Relaxed structures from a DFT study of an ordered monolayer of the phosphonic acid C12H27O3P (R-PO(OH)2 → RPO3H* + H*, R = dodecyl, H* on a surface anion) on bare tetragonal SrTiO3(001), TiO2-ended

They can include metastable forms, forms that only their symmetry keeps from distorting, and reference structures, such as a clean host or a free molecule. Many lattices were held, and may come from another functional. Learned potentials proposed many of the starting structures, and made any amorphous part.

A slab (36 C, 81 H, 41 O, 3 P, 8 Sr and 12 Ti atoms), relaxed in rev-vdW-DF2 with the first 20 atoms held:
181
Lattice="5.5023 0 0 0 11.0046 0 0 0 48" pbc="T T F"
O 1.368 1.44 1.019
O 4.113 1.425 1.011
O 1.376 4.192 1.007
O 4.133 4.176 1
O 1.368 6.943 1.019
O 4.113 6.927 1.011
O 1.376 9.694 1.007
O 4.133 9.678 1
Ti 2.747 2.672 1.094
Ti 5.495 5.42 1.092
Ti 2.747 8.175 1.094
Ti 5.495 10.922 1.092
Sr 5.501 2.709 2.84
Sr 2.739 5.46 2.839
Sr 5.501 8.211 2.84
Sr 2.739 10.963 2.839
O 5.492 0.015 2.94
O 2.755 2.787 2.94
O 5.492 5.518 2.94
O 2.755 8.289 2.94
O 4.082 1.331 4.819
O 4.075 6.851 4.837
O 1.32 1.433 4.885
Ti 2.73 2.708 4.946
O 4.172 4.103 4.948
Ti 5.477 5.483 4.924
O 1.33 6.945 4.854
Ti 2.737 8.206 4.937
Ti 5.468 10.988 4.933
O 1.417 4.18 4.991
O 4.162 9.593 4.952
O 1.415 9.688 4.994
Sr 5.434 2.678 6.829
Sr 2.722 5.496 6.816
Sr 5.48 8.28 6.821
Sr 2.714 11.002 6.827
O 5.434 0.125 6.904
O 2.877 2.587 6.863
O 5.483 5.722 6.855
O 2.798 8.126 6.931
O 1.285 4.016 8.39
O 4.011 4.31 8.66
O 1.291 9.51 8.7
O 4.044 9.814 8.688
O 1.524 1.26 8.754
Ti 2.585 2.751 8.844
Ti 5.459 5.336 8.756
Ti 2.762 8.437 8.889
Ti 0.01 10.968 8.896
O 1.842 6.637 8.966
O 4.625 7.168 8.993
O 4.337 1.656 9.121
H 5.15 7.598 9.724
H 2.137 6.217 9.807
H 4.739 2.081 9.971
O 0.377 5.045 10.685
O 2.19 3.169 10.77
O 0.034 10.894 10.843
O 2.896 8.332 10.866
H 4.351 5.521 11.327
O 5.273 2.675 11.369
P 0.854 3.729 11.399
H 2.178 1.558 11.559
O 3.532 6.009 11.647
O 5.312 7.82 11.556
P 3.831 7.574 11.827
O 2.132 0.712 12.098
H 0.575 8.779 12.182
P 0.735 10.979 12.196
O 1.09 9.563 12.718
H 1.45 5.358 13.016
H 4.149 0.57 13.074
C 1.227 4.281 13.091
H 3.308 3.739 13.281
C 5.172 0.696 13.471
H 5.341 1.78 13.518
H 0.277 4.183 13.65
C 3.436 7.91 13.556
H 3.403 9.004 13.694
H 2.207 2.47 13.809
C 2.363 3.562 13.824
H 2.414 7.541 13.754
H 5.478 7.615 14.202
H 4.488 6.156 14.275
C 4.473 7.244 14.472
H 5.242 9.939 14.728
C 5.314 0.027 14.842
H 1.978 0.176 14.956
C 2.478 4.021 15.279
H 2.589 5.122 15.32
H 4.451 0.335 15.459
C 1.097 0.359 15.601
H 4.595 3.671 15.57
H 1.109 1.439 15.85
H 1.53 3.795 15.806
H 3.576 2.258 15.861
C 3.634 3.351 16.021
C 4.261 7.476 15.97
H 4.186 8.561 16.18
H 3.3 7.032 16.297
H 0.867 7.285 16.378
H 5.465 5.784 16.571
H 1.345 9.469 16.602
C 5.417 6.872 16.77
C 1.221 10.534 16.879
H 3.319 10.929 17.244
H 0.268 10.592 17.442
C 3.659 3.628 17.524
H 3.685 4.719 17.708
H 0.283 3.341 17.804
C 2.363 10.952 17.802
H 4.825 1.872 18.013
H 2.712 3.27 17.973
H 2.215 0.999 18.116
C 4.838 2.958 18.232
C 5.367 7.106 18.279
H 5.345 8.194 18.487
H 1.994 6.87 18.562
H 4.424 6.695 18.691
H 2.666 9.018 18.715
H 1.072 5.382 18.78
C 1.056 6.468 18.995
C 2.483 10.062 19.037
H 4.555 10.514 19.466
H 1.513 10.05 19.574
C 4.848 3.163 19.747
H 1.476 2.891 20.009
H 4.851 4.247 19.976
C 3.586 10.492 20.003
H 0.53 1.409 20.201
H 3.906 2.768 20.174
H 3.397 0.526 20.337
C 0.534 2.492 20.436
C 1.072 6.683 20.508
H 1.085 7.769 20.728
H 3.201 6.394 20.756
H 0.13 6.294 20.944
H 3.902 8.543 20.888
H 2.247 4.925 20.968
C 2.26 6.009 21.194
C 3.707 9.58 21.223
H 0.271 10.037 21.666
H 2.735 9.551 21.754
C 0.549 2.679 21.953
H 2.677 2.39 22.211
H 0.557 3.76 22.193
C 4.801 10.012 22.198
H 1.721 0.914 22.4
H 5.107 2.285 22.377
H 4.607 0.047 22.526
C 1.733 1.996 22.638
C 2.29 6.211 22.709
H 2.321 7.294 22.935
H 4.415 5.888 22.955
H 1.343 5.836 23.145
H 5.118 8.069 23.098
H 3.439 4.433 23.164
C 3.468 5.516 23.392
C 4.923 9.109 23.425
H 1.483 9.578 23.848
H 3.953 9.084 23.961
C 1.753 2.18 24.156
H 3.892 1.859 24.431
H 1.776 3.26 24.392
C 0.518 9.553 24.39
H 2.909 0.392 24.636
H 0.806 1.8 24.581
H 0.32 10.593 24.707
C 2.935 1.478 24.824
C 3.501 5.718 24.907
H 3.549 6.801 25.127
H 0.131 5.348 25.17
H 2.549 5.362 25.344
H 0.878 7.62 25.334
H 4.616 3.913 25.419
C 4.67 5.002 25.581
C 0.646 8.657 25.621
H 2.937 1.631 25.915
H 5.208 8.641 26.197
H 1.445 9.005 26.294
H 4.688 5.182 26.667

A slab (36 C, 81 H, 41 O, 3 P, 8 Sr and 12 Ti atoms), relaxed in rev-vdW-DF2 with the first 20 atoms held:
181
Lattice="5.5023 0 0 0 11.0046 0 0 0 48" pbc="T T F"
O 1.368 1.44 1.019
O 4.113 1.425 1.011
O 1.376 4.192 1.007
O 4.133 4.176 1
O 1.368 6.943 1.019
O 4.113 6.927 1.011
O 1.376 9.694 1.007
O 4.133 9.678 1
Ti 2.747 2.672 1.094
Ti 5.495 5.42 1.092
Ti 2.747 8.175 1.094
Ti 5.495 10.922 1.092
Sr 5.501 2.709 2.84
Sr 2.739 5.46 2.839
Sr 5.501 8.211 2.84
Sr 2.739 10.963 2.839
O 5.492 0.015 2.94
O 2.755 2.787 2.94
O 5.492 5.518 2.94
O 2.755 8.289 2.94
O 4.065 1.325 4.834
O 4.058 6.832 4.831
O 1.318 1.455 4.934
Ti 2.757 2.702 4.931
O 4.183 4.079 4.88
Ti 5.49 5.465 4.923
O 1.305 6.951 4.921
O 4.179 9.587 4.9
Ti 5.473 10.964 4.939
O 1.431 4.194 4.995
Ti 2.754 8.202 4.95
O 1.421 9.706 4.982
Sr 5.471 2.679 6.811
Sr 2.784 5.481 6.802
Sr 5.483 8.244 6.83
Sr 2.706 10.966 6.836
O 5.386 0.105 6.905
O 2.939 2.694 6.901
O 5.353 5.599 6.865
O 2.862 8.218 6.885
O 1.25 4.031 8.417
O 1.521 1.277 8.711
O 1.607 6.765 8.675
O 1.243 9.523 8.699
Ti 2.591 2.685 8.835
Ti 0.21 5.499 8.779
O 3.971 9.844 8.762
O 3.894 4.531 8.93
Ti 2.651 8.324 8.9
Ti 5.427 10.904 8.898
O 4.497 7.217 8.977
O 4.347 1.732 9.111
H 3.453 4.933 9.713
H 4.996 7.707 9.689
H 4.759 2.147 9.961
O 0.474 5.119 10.716
O 2.205 3.166 10.773
O 0.028 10.967 10.84
O 2.741 8.185 10.858
O 5.27 2.76 11.362
P 0.893 3.767 11.407
H 4.557 5.58 11.416
O 5.204 7.946 11.503
H 2.189 1.592 11.569
O 3.657 5.957 11.689
P 3.767 7.549 11.819
O 2.136 0.74 12.102
P 0.732 0.017 12.19
H 0.519 8.838 12.16
O 1.074 9.594 12.693
H 1.514 5.365 13.045
H 4.151 0.632 13.067
C 1.272 4.292 13.109
H 3.342 3.72 13.312
C 5.174 0.739 13.468
H 5.359 1.82 13.529
C 3.373 7.887 13.548
H 0.316 4.209 13.662
H 3.317 8.98 13.678
H 2.219 2.464 13.826
C 2.39 3.553 13.847
H 2.362 7.495 13.759
H 5.43 7.638 14.171
H 4.469 6.16 14.263
C 4.435 7.248 14.454
H 5.214 9.965 14.699
C 5.301 0.05 14.83
H 1.966 0.171 14.949
C 2.5 4.002 15.306
H 4.441 0.361 15.449
H 2.626 5.1 15.356
C 1.086 0.355 15.596
H 4.609 3.612 15.603
H 1.544 3.786 15.824
H 1.11 1.431 15.86
H 3.562 2.219 15.887
C 4.236 7.48 15.954
C 3.641 3.31 16.051
H 4.174 8.565 16.167
H 3.273 7.045 16.286
H 0.842 7.262 16.348
H 5.424 5.771 16.534
H 1.312 9.448 16.569
C 5.39 6.858 16.742
C 1.2 10.511 16.861
H 3.303 10.879 17.226
H 0.248 10.572 17.426
C 3.669 3.579 17.556
H 3.717 4.668 17.745
H 0.287 3.246 17.829
C 2.349 10.904 17.787
H 4.798 1.797 18.034
H 2.715 3.238 18.003
H 2.212 0.948 18.118
C 4.835 2.881 18.259
C 5.351 7.079 18.253
H 1.974 6.796 18.524
H 5.352 8.165 18.472
H 1.022 5.326 18.73
H 4.402 6.682 18.665
H 2.632 8.952 18.671
C 1.03 6.41 18.957
C 2.463 9.994 19.009
H 4.541 10.416 19.436
H 1.495 9.985 19.549
C 4.855 3.077 19.774
H 1.475 2.75 20.027
H 4.885 4.158 20.011
C 3.573 10.398 19.976
H 0.494 1.291 20.214
H 3.904 2.703 20.202
H 3.397 0.43 20.324
C 0.526 2.372 20.456
C 1.055 6.608 20.471
H 3.179 6.276 20.706
H 1.089 7.691 20.702
H 3.871 8.435 20.836
H 2.197 4.823 20.909
H 0.107 6.234 20.907
C 2.232 5.904 21.145
C 3.687 9.47 21.184
H 0.255 9.9 21.629
H 2.715 9.444 21.716
C 0.551 2.549 21.974
H 2.674 2.212 22.217
H 0.584 3.628 22.22
C 4.786 9.88 22.162
H 1.688 0.756 22.401
H 5.103 2.172 22.399
H 4.603 10.918 22.501
C 1.724 1.836 22.647
C 2.271 6.094 22.661
H 4.389 5.727 22.895
H 2.322 7.175 22.894
H 5.087 7.925 23.042
H 3.386 4.291 23.099
H 1.318 5.734 23.097
C 3.437 5.371 23.334
C 4.9 8.963 23.379
H 1.464 9.415 23.802
H 3.931 8.941 23.916
C 1.758 2.009 24.166
C 0.501 9.389 24.348
H 3.891 1.641 24.423
H 1.804 3.086 24.409
H 2.88 0.194 24.63
H 0.806 1.645 24.595
H 0.309 10.427 24.677
C 2.929 1.279 24.822
C 3.481 5.564 24.85
H 0.105 5.146 25.096
H 3.553 6.644 25.076
H 4.56 3.733 25.344
H 2.525 5.226 25.29
H 0.852 7.442 25.268
C 4.64 4.819 25.512
C 0.628 8.478 25.567
H 2.944 1.427 25.914
H 5.193 8.462 26.149
H 1.433 8.814 26.24
H 4.669 4.992 26.599

A slab (36 C, 81 H, 41 O, 3 P, 8 Sr and 12 Ti atoms), relaxed in rev-vdW-DF2 with the first 20 atoms held:
181
Lattice="5.5023 0 0 0 11.0046 0 0 0 48" pbc="T T F"
O 1.368 1.44 1.019
O 4.113 1.425 1.011
O 1.376 4.192 1.007
O 4.133 4.176 1
O 1.368 6.943 1.019
O 4.113 6.927 1.011
O 1.376 9.694 1.007
O 4.133 9.678 1
Ti 2.747 2.672 1.094
Ti 5.495 5.42 1.092
Ti 2.747 8.175 1.094
Ti 5.495 10.922 1.092
Sr 5.501 2.709 2.84
Sr 2.739 5.46 2.839
Sr 5.501 8.211 2.84
Sr 2.739 10.963 2.839
O 5.492 0.015 2.94
O 2.755 2.787 2.94
O 5.492 5.518 2.94
O 2.755 8.289 2.94
O 1.297 6.952 4.847
O 1.282 1.474 4.88
Ti 2.735 2.743 4.947
O 1.466 4.205 4.858
Ti 0.03 5.48 4.937
Ti 2.75 8.238 4.927
O 4.19 9.584 4.947
O 1.432 9.726 4.878
Ti 5.5 10.994 4.93
O 4.038 1.316 4.966
O 4.193 4.051 4.95
O 4.068 6.822 4.96
Sr 2.683 0.052 6.828
Sr 5.487 2.753 6.845
Sr 2.811 5.484 6.813
Sr 0.038 8.29 6.794
O 2.612 8.261 6.821
O 0.104 0.044 6.921
O 0.125 5.391 6.862
O 2.626 2.742 6.959
O 3.947 9.708 8.449
O 4.284 6.955 8.539
O 1.594 6.666 8.698
O 4.237 1.489 8.844
O 3.944 4.243 8.77
Ti 0.1 5.654 8.838
Ti 2.898 8.18 8.759
Ti 5.314 0.002 8.871
O 1.04 3.785 8.932
O 1.147 9.274 8.93
Ti 2.885 2.853 8.963
O 1.531 1.002 9.05
H 2.012 0.485 9.786
H 0.683 3.428 9.776
H 0.774 8.981 9.792
O 0.147 5.754 10.743
O 3.341 8.379 10.727
O 5.029 10.339 10.743
O 2.48 3.011 10.952
O 2.518 10.717 11.065
P 3.7 9.793 11.34
H 3.589 7.072 11.632
H 2.066 0.548 12.112
P 5.245 5.739 12.229
O 3.762 6.316 12.287
O 4.355 2.122 12.355
P 2.834 2.538 12.376
H 4.905 2.99 12.49
H 0.677 7.889 12.724
O 1.967 1.319 12.819
O 5.299 4.383 12.865
H 1.826 6.559 12.929
C 0.794 6.873 13.143
C 3.904 9.588 13.131
H 5.116 0.375 13.303
H 2.874 4.683 13.443
H 3.974 8.514 13.362
H 0.519 9.888 13.501
H 2.947 9.935 13.562
C 2.572 3.674 13.745
C 5.064 10.38 13.75
H 1.489 3.691 13.93
H 4.409 3.046 14.725
C 0.559 6.846 14.663
H 5.061 7.248 14.91
C 3.353 3.219 14.989
H 0.566 5.796 15.009
H 2.63 7.237 15.12
H 1.625 8.687 15.072
C 4.92 10.515 15.266
H 2.953 2.257 15.356
C 1.638 7.635 15.409
H 0.496 1.374 15.464
H 3.939 10.98 15.49
H 1.513 10.947 15.608
H 3.541 5.259 15.669
H 4.897 9.516 15.744
C 0.525 0.355 15.896
C 3.309 4.267 16.101
H 2.286 4.341 16.52
H 5.323 3.894 16.766
C 1.512 7.598 16.932
C 4.311 3.968 17.214
H 0.526 8.001 17.236
H 1.538 6.548 17.284
H 3.604 7.995 17.292
H 2.596 9.442 17.253
C 0.432 0.427 17.419
C 2.623 8.397 17.615
H 2.529 0.854 17.731
H 4.952 0.85 17.708
H 1.499 2.293 17.69
H 4.099 2.975 17.653
H 0.45 10.406 17.836
H 4.503 6.019 17.869
C 1.547 1.251 18.062
C 4.332 5.021 18.319
H 3.335 5.071 18.801
H 0.89 4.711 18.89
C 2.562 8.391 19.141
C 5.398 4.759 19.379
H 4.665 8.792 19.43
H 3.656 10.24 19.409
H 2.598 7.348 19.511
H 1.587 8.801 19.473
C 1.495 1.249 19.589
H 5.232 3.761 19.829
C 3.694 9.196 19.778
H 0.515 1.646 19.922
H 3.594 1.668 19.904
H 2.564 3.107 19.899
H 1.534 0.205 19.955
H 0.084 6.811 20.032
C 2.614 2.057 20.246
C 5.429 5.813 20.483
H 1.995 5.514 21.036
H 4.438 5.854 20.978
C 3.669 9.196 21.306
C 1.005 5.555 21.533
H 4.758 0.045 21.554
H 0.272 9.608 21.564
H 3.718 8.154 21.676
H 2.698 9.6 21.657
C 2.56 2.021 21.773
C 4.806 10.008 21.925
H 0.849 4.556 21.982
H 2.599 0.969 22.114
H 1.579 2.409 22.11
H 4.658 2.427 22.118
H 3.634 3.87 22.121
H 1.197 7.607 22.189
C 3.675 2.814 22.453
C 1.04 6.608 22.639
H 0.049 6.65 23.134
H 3.107 6.294 23.19
C 4.801 10.011 23.453
H 0.386 0.861 23.655
C 2.119 6.349 23.689
H 1.402 10.427 23.704
H 4.865 8.971 23.825
H 3.831 10.405 23.817
C 3.608 2.763 23.981
H 1.954 5.354 24.147
C 0.436 10.837 24.054
H 3.624 1.707 24.311
H 2.633 3.167 24.313
H 2.331 8.401 24.325
H 0.222 3.115 24.378
H 4.734 4.594 24.355
C 4.742 3.533 24.657
C 2.169 7.41 24.788
H 1.182 7.463 25.286
H 4.251 7.103 25.359
C 0.417 10.875 25.581
H 4.664 3.496 25.755
C 3.254 7.145 25.83
H 4.979 0.31 25.954
H 1.249 0.472 25.981
H 0.5 9.86 26.005
H 3.09 6.18 26.338
H 3.282 7.933 26.598

A slab (12 C, 27 H, 19 O, 1 P, 4 Sr and 6 Ti atoms), relaxed in rev-vdW-DF2 with the first 10 atoms held:
69
Lattice="5.5023 0 0 0 5.5023 0 0 0 48" pbc="T T F"
O 1.368 1.44 1.019
O 4.113 1.425 1.011
O 1.376 4.192 1.007
O 4.133 4.176 1
Ti 2.747 2.672 1.094
Ti 5.495 5.42 1.092
Sr 5.501 2.709 2.84
Sr 2.739 5.46 2.839
O 5.492 0.015 2.94
O 2.755 2.787 2.94
O 1.38 1.383 4.779
O 4.139 1.408 4.905
Ti 2.736 2.691 4.934
O 1.369 4.138 4.909
Ti 0.015 5.475 4.94
O 4.117 4.154 5.047
Sr 0.023 2.717 6.809
Sr 2.755 5.483 6.824
O 0.157 0.197 6.881
O 2.558 2.591 6.883
O 4.155 4.098 8.389
O 4.046 1.361 8.724
O 1.384 4.204 8.715
Ti 2.913 2.753 8.823
Ti 5.493 5.334 8.827
O 1.28 1.469 9.392
H 0.675 2.08 9.869
O 3.135 3.294 10.73
H 2.197 0.563 10.801
O 4.972 5.101 10.751
P 3.71 4.539 11.428
O 2.606 0.158 11.618
H 5.024 2.207 12.365
H 0.691 3.452 12.846
C 5.232 2.983 13.126
C 4.118 4.042 13.101
H 3.188 3.631 13.532
H 4.39 4.934 13.69
H 0.92 0.585 13.772
H 1.937 1.814 14.513
C 5.33 2.315 14.498
C 0.962 1.298 14.617
H 4.367 1.809 14.71
H 5.441 3.087 15.284
H 2.027 4.317 15.273
C 0.918 0.543 15.946
H 5.446 0.02 16.031
H 3.022 0.044 16.065
C 2.044 5.028 16.121
H 0.942 1.266 16.784
H 3.127 2.555 16.766
C 1.956 4.249 17.433
H 0.987 3.71 17.47
C 3.095 3.249 17.628
H 4.062 3.79 17.616
H 4.193 0.776 18.251
H 1.939 4.958 18.282
H 2.023 1.886 18.922
C 2.982 2.44 18.922
C 4.134 1.456 19.123
H 5.092 2.012 19.138
H 5.277 4.473 19.75
H 2.934 3.131 19.786
H 3.065 0.06 20.379
C 4.014 0.627 20.403
C 5.184 5.166 20.602
H 0.633 0.214 20.686
H 3.939 1.309 21.271
H 5.065 4.562 21.515

A slab (12 C, 27 H, 19 O, 1 P, 4 Sr and 6 Ti atoms), relaxed in rev-vdW-DF2 with the first 10 atoms held:
69
Lattice="5.5023 0 0 0 5.5023 0 0 0 48" pbc="T T F"
O 1.368 1.44 1.019
O 4.113 1.425 1.011
O 1.376 4.192 1.007
O 4.133 4.176 1
Ti 2.747 2.672 1.094
Ti 5.495 5.42 1.092
Sr 5.501 2.709 2.84
Sr 2.739 5.46 2.839
O 5.492 0.015 2.94
O 2.755 2.787 2.94
O 1.439 1.32 4.841
O 4.195 1.436 4.802
Ti 5.436 0.022 4.931
Ti 2.693 2.72 4.942
O 1.344 4.086 5.002
O 4.098 4.182 4.989
Sr 2.674 0.001 6.807
Sr 5.405 2.768 6.819
O 5.488 0.23 6.909
O 2.84 2.533 6.869
O 1.314 3.968 8.417
O 4.033 4.258 8.648
Ti 2.709 2.932 8.829
Ti 5.394 0.026 8.86
O 1.737 1.105 8.968
O 4.435 1.542 9.138
H 2.201 0.647 9.7
H 5.044 2.191 10.593
O 0.387 4.966 10.719
O 2.292 3.2 10.75
P 0.977 3.708 11.389
O 5.406 2.557 11.472
H 3.206 5.095 12.362
H 1.933 0.713 12.878
C 1.397 4.12 13.081
C 2.429 5.26 13.132
H 1.819 3.2 13.524
H 0.479 4.369 13.64
H 4.831 0.944 13.77
H 3.603 1.957 14.523
C 3.106 5.348 14.5
C 4.122 0.983 14.62
H 3.619 4.386 14.699
H 1.113 2.042 15.273
H 2.341 5.449 15.294
C 4.885 0.936 15.944
H 5.408 5.464 16.025
C 0.4 2.062 16.119
H 5.385 3.04 16.058
H 4.165 0.957 16.785
H 2.884 3.127 16.766
C 1.175 1.977 17.433
H 1.707 1.005 17.479
C 2.182 3.111 17.623
H 1.649 4.082 17.595
H 0.463 1.971 18.281
H 4.663 4.193 18.259
H 3.525 2.045 18.942
C 2.978 3.008 18.925
C 3.969 4.155 19.122
H 3.421 5.118 19.111
H 2.278 2.975 19.783
H 0.958 5.275 19.762
H 5.33 3.094 20.422
C 4.776 4.051 20.416
C 0.25 5.211 20.605
H 5.215 0.671 20.658
H 4.08 4.005 21.275
H 0.838 5.104 21.53

A slab (12 C, 27 H, 19 O, 1 P, 4 Sr and 6 Ti atoms), relaxed in rev-vdW-DF2 with the first 10 atoms held:
69
Lattice="5.5023 0 0 0 5.5023 0 0 0 48" pbc="T T F"
O 1.368 1.44 1.019
O 4.113 1.425 1.011
O 1.376 4.192 1.007
O 4.133 4.176 1
Ti 2.747 2.672 1.094
Ti 5.495 5.42 1.092
Sr 5.501 2.709 2.84
Sr 2.739 5.46 2.839
O 5.492 0.015 2.94
O 2.755 2.787 2.94
O 1.432 1.302 4.791
Ti 0.03 0.049 4.93
Ti 2.73 2.795 4.944
O 1.305 4.058 4.853
O 4.177 1.41 4.98
O 4.069 4.166 5.011
Sr 2.765 0.095 6.818
Sr 5.499 2.823 6.808
O 0.223 0.023 6.91
O 2.529 2.655 6.869
O 3.965 4.186 8.415
O 4.251 1.469 8.654
Ti 2.927 2.793 8.831
Ti 0.021 0.109 8.861
O 1.101 3.768 8.964
O 1.535 1.07 9.14
H 0.644 3.309 9.7
H 2.185 0.466 10.59
O 4.962 5.113 10.719
O 3.187 3.217 10.751
P 3.7 4.531 11.389
O 2.554 0.107 11.47
H 5.089 2.306 12.365
H 0.701 3.578 12.895
C 5.247 3.081 13.139
C 4.107 4.113 13.083
H 3.186 3.692 13.523
H 4.355 5.031 13.641
H 0.928 0.683 13.773
H 1.931 1.905 14.548
C 5.322 2.399 14.505
C 0.956 1.384 14.629
H 4.358 1.885 14.693
H 5.415 3.161 15.303
H 2.02 4.395 15.269
C 0.897 0.609 15.946
H 5.426 0.081 16.01
H 3.001 0.119 16.08
C 2.025 5.098 16.123
H 0.905 1.321 16.794
H 3.099 2.615 16.754
C 1.929 4.307 17.427
H 0.96 3.77 17.455
C 3.065 3.304 17.62
H 4.033 3.844 17.613
H 4.16 0.825 18.241
H 1.908 5.01 18.282
H 1.988 1.936 18.903
C 2.948 2.49 18.909
C 4.099 1.505 19.113
H 5.056 2.062 19.131
H 5.238 4.522 19.745
H 2.895 3.177 19.776
H 3.025 0.111 20.367
C 3.974 0.678 20.393
C 5.143 5.216 20.596
H 0.593 0.263 20.682
H 3.898 1.36 21.26
H 5.021 4.612 21.509

A slab (24 C, 54 H, 54 O, 2 P, 12 Sr and 18 Ti atoms), relaxed in rev-vdW-DF2 with the first 30 atoms held:
164
Lattice="-5.5023 11.0046 0 -5.5023 -5.5023 0 0 0 48" pbc="T T F"
O -4.134 -4.062 1.019
O -6.871 -1.326 1
O -4.126 -1.311 1.007
O -1.369 -1.326 1
O -6.892 1.425 1.011
O -4.134 1.44 1.019
O -1.39 1.425 1.011
O -9.629 4.192 1.007
O -6.871 4.176 1
O -4.126 4.192 1.007
O -6.892 6.927 1.011
O -4.134 6.943 1.019
Ti -5.51 -0.082 1.092
Ti -8.258 2.672 1.094
Ti -2.755 2.672 1.094
Ti -5.51 5.42 1.092
Ti -8.258 8.175 1.094
Ti -5.51 10.922 1.092
Sr -5.503 -2.794 2.84
Sr -2.763 -0.042 2.839
Sr -5.503 2.709 2.84
Sr -8.266 5.46 2.839
Sr -2.763 5.46 2.839
Sr -5.503 8.211 2.84
O -2.747 -2.715 2.94
O -5.512 0.015 2.94
O -0.01 0.015 2.94
O -8.249 2.787 2.94
O -2.747 2.787 2.94
O -5.512 5.518 2.94
O -6.804 1.494 4.847
O -1.269 1.464 4.828
O -6.778 6.982 4.818
O -6.969 -1.284 4.924
O -1.46 -1.277 4.937
Ti -5.509 -0.015 4.945
Ti -0.018 -0.01 4.885
O -4.042 1.299 4.871
Ti -8.246 2.727 4.878
O -9.542 6.786 4.915
O -4.04 6.795 4.874
O -4.202 -1.447 4.994
Ti -2.742 2.718 4.951
O -9.726 4.054 4.989
O -4.206 4.055 5.038
O -6.981 4.222 4.959
Ti -5.514 5.51 4.967
Ti -8.236 8.212 4.972
Sr -2.782 0.001 6.84
O -5.605 0.127 6.848
Sr -5.493 -2.731 6.855
Sr -8.212 0.011 6.852
O -0.118 0.098 6.92
O -2.62 2.544 6.882
O -8.284 2.627 6.88
Sr -5.492 2.735 6.869
Sr -8.225 5.527 6.902
O -5.641 5.683 6.9
O -8.137 8.105 6.892
Sr -5.521 8.259 6.907
O -4.131 -1.339 8.446
O -4.098 4.162 8.419
O -6.839 -1.503 8.69
Ti -8.186 2.751 8.704
O -6.907 4.04 8.681
Ti -10.891 5.477 8.742
O -4.264 -4.085 8.818
O -4.166 1.38 8.776
Ti -2.77 2.923 8.838
O -9.619 4.15 8.813
O -6.891 9.589 8.802
Ti -2.844 -2.544 8.907
Ti -5.469 0.104 8.862
O -6.973 1.291 8.937
Ti -5.393 5.496 8.879
O -4.269 6.906 8.874
O -7.085 6.696 9.22
O -1.439 1.248 9.472
H -7.708 6.098 9.688
H -2.114 0.641 9.85
H -6.091 -3.205 10.779
O -3.308 -2.228 10.826
O -5.161 -0.404 10.788
O -3.175 3.24 10.77
O -5.26 4.793 10.751
P -4.592 -1.673 11.47
P -4.335 3.867 11.545
O -5.694 -2.802 11.606
H -8.24 0.759 11.588
H -5.166 1.84 11.651
H -4.347 6.753 12.132
O -5.172 2.66 12.2
H -7.704 3.258 12.28
H -3.13 0.51 12.364
C -3.408 6.281 12.47
C -3.712 4.841 12.92
H -9.251 3.498 13.12
H -6.88 5.592 13.106
C -4.224 -1.205 13.161
H -2.114 -0.671 13.199
C -3.093 -0.162 13.242
C -8.221 3.111 13.248
H -2.809 4.337 13.299
H -5.159 -0.787 13.572
C -8.276 1.617 13.578
H -2.072 2.32 13.645
H -3.991 -2.113 13.743
H -4.464 4.834 13.728
H -7.251 1.252 13.779
H -8.411 5.84 13.956
H -5.988 7.836 14.036
C -7.395 5.411 14.071
C -7.495 3.907 14.33
H -6.475 3.492 14.446
C -3.209 0.697 14.503
H -4.204 1.181 14.497
H -8.843 1.476 14.52
C -2.14 1.784 14.611
H -6.822 -1.111 14.837
H -1.144 1.327 14.763
H -7.49 8.115 14.93
C -6.491 7.64 15.003
H -5.101 10.051 15.023
C -6.659 6.133 15.2
H -8.001 3.741 15.302
H -5.656 5.676 15.33
H -3.19 0.052 15.403
H -3.455 3.196 15.574
C -2.441 2.78 15.734
C -6.946 -1.569 15.836
H -6.189 1.077 15.893
H -1.048 -0.729 16.013
H -9.667 6.735 16.023
C -5.548 9.807 16.007
H -5.947 -1.955 16.114
C -5.701 8.292 16.139
H -7.189 5.95 16.155
H -4.696 7.828 16.194
H -2.86 5.416 16.509
H -2.492 2.246 16.704
C -7.373 -0.478 16.818
C -6.38 0.681 16.909
H -5.623 3.347 16.878
C -10.065 6.439 17.009
H -5.543 -4.077 17.132
H -9.191 4.457 17.091
C -10.195 4.919 17.116
H -6.192 8.06 17.104
H -5.406 0.303 17.275
H -7.815 2.216 17.421
H -7.524 -0.918 17.823
C -6.851 1.827 17.805
H -9.389 6.845 17.779
C -5.841 2.972 17.896
H -5.013 5.655 17.881
H -5.123 10.154 18.099
H -4.881 2.581 18.286
H -7.246 4.547 18.363
H -7.063 1.441 18.821
C -6.304 4.137 18.772
C -5.262 5.251 18.876
H -4.327 4.878 19.324
H -5.62 6.089 19.496
H -6.549 3.76 19.781
